Calculated properties

Formula & Symmetry & Method & Bulk modulus [GPa] \\
\hline
HoAgBi2 & P4/nmm & r²SCAN+rVV10 & 69 \\
Gd$_2$RhSi$_3$ & No. 191 & DFT (r2SCAN) & 109 \\